According to PET-OMAD-S (machine-learned potential), the (11-20) face of trigonal Si2CGe [P3m1] (5.1 Å film) has an E_surf of 0.7 J m-2.
According to PET-OMat-S+D3(BJ) (machine-learned potential), an indium substitutional on molybdenum (site 1 of 4) in trigonal ordered MoS1.25Se0.75 [P3m1] (1 in 12) has a substitution energy of 4.3 eV.
At the HSE06+D3(BJ) level, Cl substituting for O (next to 1 Ge and 2 Si) in GeSiO4 [Cmmm] (1 in 16) shows a calculated maximum bandgap in the neighbourhood of the Fermi energy of 3.446 eV and a calculated E_LUMO − E_HOMO of 0.000 eV.
According to mBJ, rhombohedral ordered Ge1.5Si1.5N4 [R-3m] has a calculated maximum bandgap in the neighbourhood of the Fermi energy of 3.987 eV and a calculated E_LUMO − E_HOMO of 3.987 eV.